Formula	Space group	System	Functional	Remark	Result
NaLiIn2Te4	I-4	+3% shear strain between [001] and [100]	r2SCAN	-	lowest optical phonon frequency at Γ (imaginary shown as negative) 38.08 cm⁻¹; one-third of the trace of the high-frequency dielectric tensor 5.981; static refractive index n(0) averaged over directions 2.446
MoGaO3	#11	-	HSE12s	not the ground state	magnetic moment per atom 0.6 μ_B/atom